Simulation summary

With r2SCAN meta-GGA, we obtain for the V_{O}-Zr_{Hf} associate in monoclinic HfO₂ [P2₁/c] (at the O site with 3 Hf neighbors (average distance 2.08 Å), spin moment 0 μB in the +2 charge state and 1 μB in the +1 charge state) (remark: the host also self-traps holes; such barriers missed their lab check, and real ones can be far lower) a classical activation energy for hole capture at charge +1, from the CC diagram of 0.67 eV and an Eb (Marcus), hole capture, q = +1 of 0.59 eV.